DFT results

formula & functional & remark & reaction energy with each species adsorbed separately [eV] \\
\hline
CHCHCCHCH* → CHCHCCHC* + H* on Ir(100) & optB88-vdW//rev-vdW-DF2 & not checked against measurements & 0.48 \\